Computed values

| Formula | Symmetry | Theory | Electronic density of states near the Fermi level (within about 0.2 eV) [states/eV per atom] |
|---|---|---|---|
| Ni2CuIn4 | R-3m | vdW-DF3-opt2 | 0.514 |
| Al3PBi2 | P4/mmm | r2SCAN+rVV10 | 0.432 |